According to r²SCAN-D4//ωB97X-D3(BJ), the gas-phase dissociative electron attachment e⁻ + ZrCl3(OMe) → ZrCl2(OMe)⁻ + Cl (remark: not checked against measurements) has a thermochemical reaction threshold ΔE(0 K) of 4.23 eV.
At the r²SCAN-D4//ωB97X-D3(BJ) level, dissociative electron capture by WBr to give W + Br⁻ in the gas phase (remark: not checked against measurements; a ground state's spin is unsure) shows a thermochemical reaction threshold ΔE(0 K) of 0.31 eV.
At the CCSD(T)//ωB97X-D3(BJ) level, the gas-phase dissociative ionization e⁻ + i-C4H10 → iPr⁺ + CH3 + 2 e⁻ (parent molecule: isobutane) shows a thermochemical reaction threshold ΔE(0 K) of 11.12 eV.
According to r²SCAN-D4//ωB97X-D3(BJ), the gas-phase EI fragmentation pathway SiCl2(NH2) + e⁻ → SiCl(NH2) + Cl⁺ + 2e⁻ (remark: not checked against measurements) has a thermochemical reaction threshold ΔE(0 K) of 16.03 eV.
At the B2GP-PLYP-D3(BJ)//ωB97X-D3(BJ) level, the gas-phase dissociative electron attachment e⁻ + SiF2(OEt) → SiF(OEt)⁻ + F (remark: not checked against measurements) shows a thermochemical reaction threshold ΔE(0 K) of 4.57 eV.
At the ωB97M-V//ωB97X-D3(BJ) level, the gas-phase EI fragmentation pathway ZrF3Cl + e⁻ → ZrF3 + Cl⁺ + 2e⁻ (remark: not checked against measurements) shows a thermochemical reaction threshold ΔE(0 K) of 18.07 eV.
According to B2GP-PLYP-D3(BJ)//ωB97X-D3(BJ), the gas-phase EI fragmentation pathway MoCl3I + e⁻ → MoCl3 + I⁺ + 2e⁻ (remark: not checked against measurements; includes a large, rough spin-orbit shift) has a thermochemical reaction threshold ΔE(0 K) of 12.63 eV.
At the r²SCAN-D4//ωB97X-D3(BJ) level, the gas-phase dissociative electron attachment e⁻ + AlMe2Et → AlMe2⁻ + C2H5 (remark: not checked against measurements) shows a thermochemical reaction threshold ΔE(0 K) of 2.25 eV.
At the ωB97M-V//ωB97X-D3(BJ) level, the gas-phase dissociative ionization e⁻ + AlMe(OH) → Al(OH) + CH3⁺ + 2 e⁻ (remark: not checked against measurements) shows a thermochemical reaction threshold ΔE(0 K) of 11.00 eV.
At the B2GP-PLYP-D3(BJ)//ωB97X-D3(BJ) level, the gas-phase dissociative ionization e⁻ + WCl5(SH) → WCl4(SH) + Cl⁺ + 2 e⁻ (remark: not checked against measurements) shows a thermochemical reaction threshold ΔE(0 K) of 14.91 eV.
At the PBE0-D3(BJ)//ωB97X-D3(BJ) level, the gas-phase dissociative electron attachment e⁻ + AlH2(OEt) → AlH(OEt)⁻ + H (remark: not checked against measurements) shows a thermochemical reaction threshold ΔE(0 K) of 2.30 eV.
At the ωB97M-V//ωB97X-D3(BJ) level, the electron-induced dipolar dissociation of gaseous FeF2(CO)4 into F⁻ and FeF(CO)4⁺ (remark: not checked against measurements; a ground state's spin is unsure) shows a thermochemical reaction threshold ΔE(0 K) of 7.60 eV.
At the ωB97M-V//ωB97X-D3(BJ) level, electron-impact production of I⁺ from gaseous AlI with neutral Al and 2 free electrons in the final state (remark: not checked against measurements) shows a thermochemical reaction threshold ΔE(0 K) of 14.02 eV.
According to B2GP-PLYP-D3(BJ)//ωB97X-D3(BJ), the gas-phase EI fragmentation pathway GeHFCl + e⁻ → GeHCl + F⁺ + 2e⁻ (remark: not checked against measurements) has a thermochemical reaction threshold ΔE(0 K) of 21.19 eV.
According to r²SCAN-D4//ωB97X-D3(BJ), the gas-phase dissociative ionization e⁻ + C5F10O → (CF3)2CFC(O)CF2 + F⁺ + 2 e⁻ (parent molecule: perfluoro(3-methyl-2-butanone)) has a thermochemical reaction threshold ΔE(0 K) of 22.08 eV.
According to B2GP-PLYP-D3(BJ)//ωB97X-D3(BJ), the gas-phase ion-pair dissociation e⁻ + MoH2F3 → MoH2F2⁺ (rearranged) + F⁻ + e⁻ (remark: not checked against measurements) has a thermochemical reaction threshold ΔE(0 K) of 9.91 eV.
At the PBE0-D3(BJ)//ωB97X-D3(BJ) level, the gas-phase dissociative electron attachment e⁻ + GeCl2(OEt) → GeCl(OEt)⁻ + Cl (remark: not checked against measurements) shows a thermochemical reaction threshold ΔE(0 K) of 1.10 eV.
According to r²SCAN-D4//ωB97X-D3(BJ), the gas-phase dissociative ionization e⁻ + AlMe2(NMe3) → AlMe(NMe3) + CH3⁺ + 2 e⁻ (remark: not checked against measurements) has a thermochemical reaction threshold ΔE(0 K) of 12.57 eV.
At the B2GP-PLYP-D3(BJ)//ωB97X-D3(BJ) level, the gas-phase DEA reaction WO(OH) + e⁻ → W(OH)⁻ + O (remark: not checked against measurements) shows a thermochemical reaction threshold ΔE(0 K) of 7.03 eV.
According to B2GP-PLYP-D3(BJ)//ωB97X-D3(BJ), the electron-induced dipolar dissociation of gaseous RhCl2(NH2) into Cl⁻ and RhCl(NH2)⁺ (remark: not checked against measurements; a ground state's spin is unsure) has a thermochemical reaction threshold ΔE(0 K) of 8.34 eV.
At the B2GP-PLYP-D3(BJ)//ωB97X-D3(BJ) level, the gas-phase ion-pair formation e⁻ + Cu(acac)(NH3) → Cu(acac)⁻ + NH3⁺ + e⁻ (acac: acetylacetonato) (remark: not checked against measurements) shows a thermochemical reaction threshold ΔE(0 K) of 11.01 eV.
At the ωB97M-V//ωB97X-D3(BJ) level, the gas-phase dissociative electron attachment e⁻ + SiMe2(OtBu) → SiMe2 + OtBu⁻ (remark: not checked against measurements) shows a thermochemical reaction threshold ΔE(0 K) of 1.89 eV.
According to B2GP-PLYP-D3(BJ)//ωB97X-D3(BJ), the gas-phase dissociative electron attachment e⁻ + SnMe2(iPr) → SnMe2⁻ + iPr (remark: not checked against measurements) has a thermochemical reaction threshold ΔE(0 K) of 0.60 eV.
At the PBE0-D3(BJ)//ωB97X-D3(BJ) level, the gas-phase electron–CBrI collision process yielding the CBr⁺ fragment ion, a neutral I atom and 2 free electrons shows a thermochemical reaction threshold ΔE(0 K) of 11.01 eV.
At the ωB97M-V//ωB97X-D3(BJ) level, the gas-phase dissociative ionization e⁻ + GaCl(OMe) → Ga(OMe)⁺ + Cl + 2 e⁻ (remark: not checked against measurements) shows a thermochemical reaction threshold ΔE(0 K) of 10.99 eV.
According to ωB97M-V//ωB97X-D3(BJ), the gas-phase dissociative electron attachment e⁻ + Rh(C5Me5)(C2H4) → Rh(C2H4) + C5Me5⁻ (remark: not checked against measurements) has a thermochemical reaction threshold ΔE(0 K) of 1.88 eV.
According to r²SCAN-D4//ωB97X-D3(BJ), the gas-phase dissociative ionization e⁻ + SiMe3(Me-amd) → SiMe3⁺ + Me-amd + 2 e⁻ (Me-amd: N,N'-dimethylacetamidinato) (remark: not checked against measurements) has a thermochemical reaction threshold ΔE(0 K) of 10.03 eV.
According to B2GP-PLYP-D3(BJ)//ωB97X-D3(BJ), the gas-phase dissociative electron attachment e⁻ + OCH3 → CH3⁻ + O (parent molecule: methoxy radical) (remark: not checked against measurements) has a thermochemical reaction threshold ΔE(0 K) of 3.78 eV.
At the r²SCAN-D4//ωB97X-D3(BJ) level, the gas-phase dissociative ionization e⁻ + SeH(OEt) → SeH + OEt⁺ (rearranged) + 2 e⁻ (remark: not checked against measurements) shows a thermochemical reaction threshold ΔE(0 K) of 8.40 eV.
According to PBE0-D3(BJ)//ωB97X-D3(BJ), the gas-phase dissociative ionization e⁻ + Zr(NMe2)2 → Zr(NMe2) + NMe2⁺ + 2 e⁻ (remark: not checked against measurements; a ground state's spin is unsure; the ion is taken intact, though it has a lower isomer) has a thermochemical reaction threshold ΔE(0 K) of 12.55 eV.
At the CCSD(T)//ωB97X-D3(BJ) level, non-resonant production of the C⁺/Br⁻ ion pair by electron impact on gaseous CBr (remark: not checked against measurements) shows a thermochemical reaction threshold ΔE(0 K) of 11.26 eV.
At the ωB97M-V//ωB97X-D3(BJ) level, the gas-phase dissociative ionization e⁻ + GaHF → GaH⁺ + F + 2 e⁻ (remark: not checked against measurements) shows a thermochemical reaction threshold ΔE(0 K) of 12.40 eV.